Computed values

r2SCAN+rVV10 gives C₁₀H₁₂N₆O (C2/c) an electron effective mass of 9.80 electron masses.

r2SCAN+rVV10 predicts that RaCuCmSe3 (Cmcm) has an electrons per atom (filled shells, Cu 3d) of 9.8, a band centre from the valence band top (filled shells, Cu 3d) of -1.70 eV, an electrons per atom (filled shells, Cm 6d) of 2.0, an electrons per atom (filled shells, Cm 5f) of 7.2, a band centre from the valence band top (filled shells, Cm 5f) of -2.87 eV and an electrons per atom (filled shells, Se 4p) of 4.9.

r2SCAN with spin–orbit coupling predicts that GeLiNiSc (F4̄3m) has a valence spin splitting of 5 meV and a conduction spin splitting of 0.00 meV.

r²SCAN gives ErNiGe3 (Cmmm) a colour CIELAB (L*) of 79, a colour CIELAB (a*) of 0.00, a colour CIELAB (b*) of 4 and a colour CIELAB (C*) of 4.